Computed values

1. Mg2NiP2 [Immm]: r2SCAN+rVV10 cell volume per atom 16.4 Å³/atom
2. HfVFe [Imma, No. 74]: r2SCAN+rVV10 cell volume per atom 15.1 Å³/atom
3. Zr5CSb3 [P63/mcm, No. 193]: r2SCAN cell volume per atom 20.0 Å³/atom
4. Sc2TaOs5B2 [P4/mbm, No. 127]: r2SCAN cell volume per atom 13.8 Å³/atom
5. Hf2TaC [P-1, No. 2]: r2SCAN cell volume per atom 16.8 Å³/atom
6. Mo7B2 [Pmmn, No. 59]: r2SCAN cell volume per atom 13.3 Å³/atom
7. RhTaMoO7 [P21/c, No. 14]: r2SCAN+rVV10 cell volume per atom 11.3 Å³/atom
8. Zn3MoO5 [P1, No. 1]: r2SCAN cell volume per atom 11.5 Å³/atom
9. Nb3SbS6 [P63/mcm, No. 193]: r2SCAN+rVV10 cell volume per atom 19.9 Å³/atom
10. In2TeS5 [P-1, No. 2]: r2SCAN+rVV10 cell volume per atom 24.2 Å³/atom
11. LaInSe3 [Pnma, No. 62]: r2SCAN+rVV10 cell volume per atom 26.4 Å³/atom
12. WFeC [Pnma, No. 62]: r2SCAN cell volume per atom 10.4 Å³/atom